DFT results

- amorphous SiNH (atomic ratio Si:N:H = 36:34:30, 2.530 g/cm3): r2SCAN meta-GGA (remark: a learned potential made the glass) static relative permittivity ε_r 7.805
- amorphous Hf0.61Ti0.17Nb0.12Ta0.1O2.11: r2SCAN meta-GGA (remark: a learned potential made the glass) static relative permittivity ε_r 20.032
- amorphous Zn0.8Si0.2O1.2: r2SCAN meta-GGA (remark: a learned potential made the glass) static relative permittivity ε_r 11.084
- amorphous Sb23As19Se58: r2SCAN meta-GGA (remark: a learned potential made the glass) static relative permittivity ε_r 18.689
- amorphous Al0.69B0.16Si0.15O1.58: r2SCAN meta-GGA (remark: a learned potential made the glass) static relative permittivity ε_r 6.751
- amorphous Ga0.87Mg0.13O1.44: r2SCAN meta-GGA (remark: a learned potential made the glass) static relative permittivity ε_r 12.268
- amorphous In0.95Hf0.05O1.52: r2SCAN meta-GGA (remark: a learned potential made the glass) static relative permittivity ε_r 17.327
- amorphous Si0.37B0.27Al0.24Zn0.12O1.63: r2SCAN meta-GGA (remark: a learned potential made the glass) static relative permittivity ε_r 5.463
- amorphous As39Ge19S42: r2SCAN meta-GGA (remark: a learned potential made the glass) static relative permittivity ε_r 9.959
- amorphous As-Te-Ge (40 at.% Te and 20 at.% Ge, balance As): r2SCAN meta-GGA (remark: a learned potential made the glass) static relative permittivity ε_r 19.751
- amorphous Hf81Zr19 oxynitride with 48% N: r2SCAN meta-GGA (remark: a learned potential made the glass) static relative permittivity ε_r 27.508
- amorphous Hf0.77Zr0.14Ta0.09O2.04: r2SCAN meta-GGA (remark: a learned potential made the glass) static relative permittivity ε_r 19.403
- amorphous silicon yttrium aluminum oxynitride (Si0.75Y0.17Al0.08O0.714N0.774): r2SCAN meta-GGA (remark: a learned potential made the glass) static relative permittivity ε_r 8.837
- amorphous Si0.81La0.19O1.91: r2SCAN meta-GGA (remark: a learned potential made the glass) static relative permittivity ε_r 6.957
- amorphous Ge0.49Se0.32Ga0.19: r2SCAN meta-GGA (remark: a learned potential made the glass) static relative permittivity ε_r 17.857
- amorphous boron silicon oxynitride (B0.51Si0.49O1.004N0.494): r2SCAN meta-GGA (remark: a learned potential made the glass) static relative permittivity ε_r 4.567